Simulation summary

r2SCAN meta-GGA gives the (10-10) surface of Y3GeTe2 (space group P-3m1) (11.0 Å film) an electron work function of 3.38 eV.
HSE12 predicts that the (110) surface of ordered LaIn0.5Ga0.5 (space group Fm-3m, no. 225) (8.1 Å film) has an electron work function of 3.45 eV.
HSE06 hybrid DFT gives the (110) surface of Mg2Hf2Ti (space group I4/mmm, no. 139) (4.2 Å film) an electron work function of 3.56 eV.
TM predicts that the (100) surface of Hf2Au3 (space group P4/nmm) (7.0 Å film) has an electron work function of 4.05 eV.
MGGAC predicts that the (001) surface of Ag8In2Sn (space group C2/m, no. 12) (12.7 Å film) has an electron work function of 4.31 eV.
r2SCAN+SOC gives the (100) surface of SrLa2Sn2 (space group P4/mbm, no. 127) (9.0 Å film) an electron work function of 2.65 eV.
DFT (PBEsol) gives the (100) surface of ErV2Ga4 (space group I4/mmm, no. 139) (9.8 Å film) an electron work function of 4.35 eV.
DFT (PBEsol) predicts that the (010) surface of Zn2SnAs3 (space group Cc) (12.2 Å film) has an electron work function of 5.21 eV.
r2SCAN meta-GGA gives the (100) surface of IrCuZnGa (space group I-4m2, no. 119) (5.7 Å film) an electron work function of 4.64 eV.
HSE06 hybrid DFT gives the (11-20) surface of Zr2TaC2N (space group P3m1) (9.7 Å film) an electron work function of 3.05 eV.
DFT (PBEsol) predicts that a slab cut parallel to the (001) plane of NbRhPt3 (about 8 Å thick ({110} on the underlying tetragonal axes), with V for the outermost Nb) has an electron work function of 5.19 eV.
vdW-DF-cx gives the (101) surface of La5Ag4Cu (space group P4/mmm, no. 123) (10.8 Å film) an electron work function of 2.51 eV.
GAM predicts that the (100) surface of WRuNi2 (space group I-4m2, no. 119) (5.5 Å film) has an electron work function of 4.44 eV.
r2SCAN meta-GGA predicts that the (100) surface of SrMg2InSn (space group I4mm, no. 107) (11.7 Å film) (remark: doubtful: the k-mesh, or the interpolation on it, may be too coarse) has an electron work function of 3.62 eV.
r2SCAN+SOC predicts that the (010) surface of Nb5Ge (space group Cmmm) (20.3 Å film) has an electron work function of 4.85 eV.
HSE06 hybrid DFT predicts that the (110) surface of Ta3NbC (space group C2/m, no. 12) (6.3 Å film) has an electron work function of 3.51 eV.
DFT-LDA gives the (100) surface of Ag2ZnIn (space group I4/mmm, no. 139) (4.1 Å film) (remark: doubtful) an electron work function of 4.26 eV.
DFT-LDA gives the (110) surface of AgInBi (space group F-43m, no. 216) (12.0 Å film) an electron work function of 4.50 eV.
DFT-LDA gives an ultrathin sheet of TaWMoSe6 (space group Cm, no. 8) (1 layer) an electron work function of 5.55 eV.
BLYP gives a slab cut parallel to the (010) plane of Ba3SnCl2 (about 10 Å thick (on the ordered crystal's own axes), with Pb for the outermost Ba) an electron work function of 3.71 eV.
HSE06 hybrid DFT gives the (010) surface of Fe4Pd3Ni (space group C2/m, no. 12) (4.1 Å film) (remark: doubtful) an electron work function of 4.25 eV.
HSE06 hybrid DFT gives a (100) film of YbAu2Si2 (about 11 Å thick, with Pt for the outermost Au) an electron work function of 4.21 eV.
vdW-DF2 predicts that the (100) surface of SrLa7 (space group Immm, no. 71) (9.2 Å film) has an electron work function of 1.95 eV.
BEEF-vdW predicts that the (100) surface of Pd2Te2SeS (space group P21) (12.2 Å film) has an electron work function of 5.04 eV.
DFT (PBEsol) predicts that the (100) surface of TiNb2Ge2 (space group P4/mbm) (10.1 Å film) has an electron work function of 4.15 eV.
HISS gives a neutral missing selenium atom (next to 2 Ti and 1 V) in a sheet of TiV2Se6 (27-atom cell) (remark: doubtful: this k-mesh is coarse for a metal) an electron work function of 6.05 eV.
HSE06 hybrid DFT gives the (110) surface of MnCu2Al Heusler alloy (space group Fm-3m) (8.3 Å film) an electron work function of 4.48 eV.
SG4 predicts that the (100) surface of YPd2Sn2 (space group P4/nmm, no. 129) (4.4 Å film) has an electron work function of 3.88 eV.
DFT (PBEsol) predicts that the (001) surface of Ag2Al (space group C2/c, no. 15) (11.5 Å film) has an electron work function of 4.71 eV.
r2SCAN meta-GGA predicts that the (100) surface of WVO4 (space group P-421m) (9.4 Å film) has an electron work function of 5.26 eV.
r2SCAN meta-GGA predicts that the (001) surface of Ir2Rh (space group Immm, no. 71) (16.2 Å film) has an electron work function of 4.82 eV.
r2SCAN+rVV10 gives the (10-10) surface of Sc3CoAl3Sn2 (space group P-62m, no. 189) (18.0 Å film) an electron work function of 3.98 eV.